Computed values

r2SCAN meta-GGA gives MgSiO3 (space group R3c) (+3% uniaxial strain along [0001]) a calculated band gap of 5.25 eV. Measurements on unstrained MgSiO3 (enstatite, Pbca) find a band gap of 8.8 eV (300 K, normal-incidence specular reflectance).

DFT (PBEsol) predicts that Pt2Si (space group Pnma) has an E_form of -0.66 eV/atom. When Pt2Si (I4/mmm) is measured, the formation enthalpy is -213 kJ/mol (298 K).

HSE03 gives Ba2LaNbO6 (space group C2/m) (-2.4% biaxial strain in the (010) plane, other dimensions held) a calculated band gap of 4.38 eV.

PW91 predicts that NiAg (space group R-3m) (at 1.5 GPa) has an average band velocity magnitude at E_F of 3.325 10⁵ m/s and a largest local spin magnetic moment μ_spin of 0.289 μ_B.